Simulation summary

## Al12As9SbP2 (Pm, monoclinic)
HSE06 hybrid DFT results
remark: doubtful: it includes the strain energy of another functional's geometry
mixing energy relative to Al4As3Sb and Al4As3P in the Pmm2 structure: 3.874 meV/atom

## Al12As9Sb2P (Pm, monoclinic)
MS2 results
remark: doubtful: it includes the strain energy of another functional's geometry
mixing energy relative to Al4As3Sb and Al4As3P in the Pmm2 structure: 4.645 meV/atom